Computed values

NiZn5Se8 (space group F-43m, no. 216) was studied in r²SCAN, where its density equals 5.803 g/cm³, its mean distance to the nearest neighbour equals 2.405 Å, its lattice constant a equals 10.52 Å and its mean distance from the Zn site to its first shell of neighbours equals 2.563 Å.
AgLuS2 (space group R-3m) was studied in r²SCAN, where its density equals 6.962 g/cm³, its mean distance to the nearest neighbour equals 2.718 Å, its lattice constant a equals 3.909 Å, its lattice constant c equals 18.76 Å and its mean distance from the Lu site to its 6 nearest neighbours equals 2.690 Å.